DFT results

With r2SCAN with HSE06 band edges, we obtain for Al substituting for Si in K<sub>6</sub>Si<sub>2</sub>O<sub>7</sub> (#14) (in the growth that favours it most) (remark: further charges may be stable) a formation energy at the VBM for charge state +1 of 1.07 eV, a formation energy at the VBM for charge state 0 of 0.44 eV and a formation energy at the VBM for charge state -1 of 2.74 eV.